Calculated properties

cubic ScPd3(110)/trigonal SrMg2As2(0001) interface; r²SCAN+rVV10; shortest distance across: 2.50 Å; interface dipole: 1.06 eV